{"formula": "C14 MgCo2", "sg": "P63/mmc", "xc": "DFT (r2SCAN)", "calculated density [g/cm³]": 5.97, "formation energy with respect to competing phases [meV/atom]": 24, "cohesive energy of the solid [eV/atom]": 3.70, "density of states at the Fermi energy [per eV per atom]": 0.78}
{"formula": "WGeAs", "sg": "C2/m", "xc": "DFT (r2SCAN)", "cell volume per atom [A^3/atom]": 16.9}
{"formula": "Ti8C4N3", "sg": "C2/m", "xc": "DFT (r2SCAN)", "modulus of elasticity in shear [GPa]": 182, "E [GPa]": 439}
{"formula": "Na3Cu2FeO6", "sg": "C2/m", "case": "temperature: 300", "xc": "hybrid DFT (HSE06)", "relative weight of the four-phonon channel in the scattering of phonons that carry heat, from HSE06-based Boltzmann transport at 300 K [%]": 5.9, "phonon mean free path at 50% cumulative lattice thermal conductivity at 300 K (BTE, HSE06) [nm]": 28.7}
{"formula": "ZnAl2Se2S2", "sg": "C2", "case": "(10-1) surface plane", "xc": "r2SCAN+rVV10", "surface energy γ [J/m²]": 0.77}
{"formula": "Nb3Bi", "sg": "Pm-3n", "xc": "DFT (r2SCAN)", "formation enthalpy [eV/atom]": -0.05}
{"formula": "GdHfB4", "sg": "P6/mmm", "xc": "DFT (r2SCAN)", "net magnetic moment μ [μB/atom]": 0.00}
{"formula": "sarcopside-type Ni3(PO4)2", "sg": "P2_1/c", "xc": "Boltzmann equation in r2SCAN+U", "remark": "without scattering by spins", "κ_lat anisotropy ratio (max/min) at 300 K from BTE calculations using r2SCAN with a Hubbard U correction": 1.68, "smallest principal value of the lattice thermal conductivity tensor at 300 K from the Boltzmann transport equation with r²SCAN+U [W m⁻¹ K⁻¹]": 6.10, "r2SCAN+U BTE lattice thermal conductivity κ_lat at 300 K, averaged over x, y and z [W m⁻¹ K⁻¹]": 8.43, "κ_l,avg at T = 300 K and grain size d = 20 nm from r²SCAN+U [W m⁻¹ K⁻¹]": 3.1}
{"formula": "AgCdGaTe3", "sg": "Cm", "xc": "r2SCAN+rVV10", "lattice thermal conductivity along the a axis at 300 K from the Boltzmann transport equation with r2SCAN [W m⁻¹ K⁻¹]": 1.46, "component of the lattice thermal conductivity tensor along b at 300 K (DFT-r2SCAN, BTE) [W m⁻¹ K⁻¹]": 1.95, "lattice thermal conductivity along the c axis at 300 K (BTE, r2SCAN) [W m⁻¹ K⁻¹]": 1.53, "phonon mean-free-path at a normalised accumulated thermal conductivity of 0.5 at 300 K (Peierls–Boltzmann equation, r²SCAN) [nm]": 49.1, "direction-averaged phonon thermal conductivity of the isotopically pure crystal at 300 K from the Boltzmann transport equation with r2SCAN [W m⁻¹ K⁻¹]": 1.67, "four-phonon scattering rate of heat-carrying phonons normalized to their total rate at 300 K (Boltzmann equation, r2SCAN functional) [%]": 30.2}
{"formula": "HfAs", "sg": "P213", "xc": "DFT (r2SCAN)", "cell volume per atom [A^3/atom]": 18.6}
{"formula": "Tb2CTe", "sg": "P63/mmc", "xc": "hybrid DFT (HSE06)", "remark": "4f levels left out", "calculated bandgap energy [eV]": 0.00}
{"formula": "HoNiGe3", "sg": "Cmmm", "xc": "DFT (r2SCAN)", "modulus of elasticity in shear [GPa]": 67, "E [GPa]": 166}